With DFT (LDA), we obtain for a neutral vacancy on the nitrogen sublattice (site 2 of 6) in trigonal Al₅GaN₆ [P3m1, trigonal] (supercell of 48 atoms) (remark: doubtful) a net spin moment of the cell of 0.134 μB and a largest spin moment on one atom of 0.038 μB.
Calculations on the (110) facet of cubic CeCu₂In [Fm-3m, cubic] (7.0 Å thick) with DFT-PBEsol (remark: doubtful) yield a density of states within about 0.2 eV of the Fermi level of 2.017 states/eV per atom.
Calculations on rhombohedral GaNi₃Zn₃ [R-3m, rhombohedral] with BLYP yield a density of states within about 0.4 eV of the Fermi level of 0.406 states/eV per atom.
Calculations on rhombohedral Cd₂MgSe₅Sn₂ [R3m, rhombohedral] with DFT-r2SCAN yield a density of states within about 0.2 eV of the Fermi level of 0.032 states/eV per atom.
Calculations on neutral carbon on the nitrogen site in monoclinic C₂NY₆ [C2/m, monoclinic] (supercell of 36 atoms) with DFT-r2SCAN yield a density of states within about 0.4 eV of the Fermi level of 0.691 states/eV per atom.
Calculations on Ir4NbSn7 [Amm2] (middle pair) with revTPSS (remark: doubtful: it includes the strain energy of another functional's geometry) yield an interaction energy of the pair (negative for attraction) of 0.127 eV.
With DFT-HSE06, we obtain for substitutional vanadium on the tantalum site (17-fold site) in hexagonal NSi₃Ta₅ [P6₃/mcm, hexagonal] (with 10% vanadium) a density of states within about 0.4 eV of the Fermi level of 0.296 states/eV per atom.
Calculations on hexagonal BiNa₃Sb₂Sr₃ [P-62m, hexagonal] with DFT-HSE06 yield a calculated smallest direct gap of 1.194 eV and a hole mass (harmonic mean over directions) of 0.279 m_e.